Y3Ag [Immm] was studied in r2SCAN meta-GGA, where its reflectance trough wavelength equals 570 nm and its reflectivity at the dip equals 47 %.
Within r2SCAN meta-GGA, Li3CmAs2 [P-3m1] is found to have a reflectance trough wavelength of 460 nm and a reflectivity at the dip of 34 %.
W2As3 [P2_1/m] was studied in r2SCAN meta-GGA, where its reflectance trough wavelength equals 490 nm and its reflectivity at the dip equals 44 %.
Ti6CrRh5 [Cmmm] was studied in r2SCAN meta-GGA, where its reflectance trough wavelength equals 420 nm and its reflectivity at the dip equals 45 %.
Within r2SCAN meta-GGA, Sc2SeS [P63/mmc] is found to have a reflectance trough wavelength of 390 nm and a reflectivity at the dip of 14 %.
Within r2SCAN+rVV10, Sr2IrAl [R3m] is found to have a reflectance trough wavelength of 740 nm and a reflectivity at the dip of 32 %.
Within r2SCAN meta-GGA, Y3Mg3PdAu2 [P-62m] is found to have a reflectance trough wavelength of 740 nm and a reflectivity at the dip of 56 %.
Pd4CuInP [P4/mmm] was studied in r2SCAN meta-GGA, where its reflectance trough wavelength equals 620 nm and its reflectivity at the dip equals 55 %.
Within r2SCAN meta-GGA, Yb2AlSi2 [P4/mbm] is found to have a reflectance trough wavelength of 580 nm and a reflectivity at the dip of 42 %.
Y6C2OS3 [C2/m] was studied in r2SCAN meta-GGA, where its reflectance trough wavelength equals 710 nm and its reflectivity at the dip equals 10 %.
Within r2SCAN meta-GGA, Cu2Zn6Al [C2/m] is found to have a reflectance trough wavelength of 530 nm and a reflectivity at the dip of 66 %.
SiBiP [P3m1] was studied in r2SCAN+rVV10, where its reflectance trough wavelength equals 630 nm and its reflectivity at the dip equals 26 %.
AgZn6Al5 [C2/m] was studied in r2SCAN meta-GGA, where its reflectance trough wavelength equals 550 nm and its reflectivity at the dip equals 78 %.
CoAlSi [F-43m] was studied in r2SCAN meta-GGA, where its reflectance trough wavelength equals 410 nm and its reflectivity at the dip equals 23 %.
TiNb3Al2C2 [P3m1] was studied in r2SCAN meta-GGA, where its reflectance trough wavelength equals 560 nm and its reflectivity at the dip equals 43 %.
Mg2PdAl [P6_3/mmc] was studied in r2SCAN meta-GGA, where its reflectance trough wavelength equals 440 nm and its reflectivity at the dip equals 47 %.